Simulation summary

compound; symmetry; method; double refraction; n
Bi2CdO4; C2/m; r²SCAN, of the electrons alone; 0.283; 2.274